{"formula": "InGaAlSbP4", "sg": "Pm", "xc": "r²SCAN", "energy of formation [eV/atom]": -0.2}
{"formula": "ordered Mg0.75Zn0.25O", "sg": "C2/m", "xc": "PET-OMAD-S (machine-learned potential)", "volume [Å³/atom]": 9}
{"formula": "RbNa2Sc3Se6", "sg": "Cm", "xc": "HSE06", "remark": "without LO-TO splitting", "top optical phonon [cm-1]": 295}
{"formula": "Y2Zn", "sg": "I4/mcm", "xc": "r²SCAN", "density of states within about 0.2 eV of the Fermi level [states/eV per atom]": 1.498, "Drude plasma energy (mean over directions) [eV]": 2.968, "Drude plasma energy (in the basal plane) [eV]": 2.202, "Drude plasma energy (along c) [eV]": 4.090, "resistivity times mean free path, ρλ (mean over directions) [10⁻¹⁶ Ω m²]": 15.04, "resistivity times mean free path, ρλ (in the basal plane) [10⁻¹⁶ Ω m²]": 21.02}
{"formula": "CuAgIn4Sn4", "sg": "Amm2", "xc": "vdW-DF", "energy of formation [eV/atom]": 0.1}
{"formula": "K2CdSnS4", "sg": "C2", "xc": "DD-RSH-CAM", "computed smallest direct gap [eV]": 3.814}
{"formula": "MgLa2N2", "sg": "Fmmm", "xc": "HSE06", "computed band gap [eV]": 0.0}
{"formula": "3R-moly disulfide", "sg": "R3m", "case": "at 1 GPa", "xc": "LDA", "lowest optical phonon at the zone centre (negative if imaginary) [cm⁻¹]": 293.7}
{"formula": "NbW", "sg": "Fd-3m", "case": "ε_[001] = -3%, uniaxial", "xc": "r²SCAN", "density of states within about 0.2 eV of the Fermi level [states/eV per atom]": 0.622, "mean Fermi velocity [10⁵ m/s]": 7.522, "energy relative to the unstrained cell [meV/atom]": 14.98, "uniaxial stress, positive in tension [GPa]": -9.667}
{"formula": "MgZrRhCu", "sg": "F-43m", "xc": "PET-OMat-S (machine-learned potential)", "energy of formation [eV/atom]": -0.4}
{"formula": "MgIn2Sc3Cu6", "sg": "Immm", "xc": "PBEsol", "volume [Å³/atom]": 16}
{"formula": "MgCdGe2As4", "sg": "I-4", "xc": "BLYP", "computed band gap [eV]": 0.2}
{"formula": "VW3", "sg": "Immm", "xc": "PBEsol", "volume [Å³/atom]": 15}
{"formula": "ordered LiHgP0.5Sb0.5", "sg": "R3m", "xc": "r²SCAN", "elastic constant C33 [GPa]": 92.12, "elastic constant C44 [GPa]": 24.19, "Poisson's ratio (Hill average)": 0.285, "longitudinal speed of sound in a polycrystal [km/s]": 3.331, "transverse speed of sound in a polycrystal [km/s]": 1.827, "elastic Debye temperature [K]": 216.4}
{"formula": "HgZn3S2Se2", "sg": "Pm", "case": "+3% uniaxial strain along [100], other dimensions held", "xc": "Stillinger-Weber (force field)", "energy relative to the unstrained cell [meV/atom]": 8.232, "uniaxial stress, positive in tension [GPa]": 3.832}
{"formula": "Ta3WCo2", "sg": "Fmm2", "case": "-0.75% isotropic strain within the (001) plane", "xc": "MACE-MPA-0 (machine-learned potential)", "energy relative to the unstrained cell [meV/atom]": 1.614, "mean in-plane stress, positive in tension [GPa]": -2.288}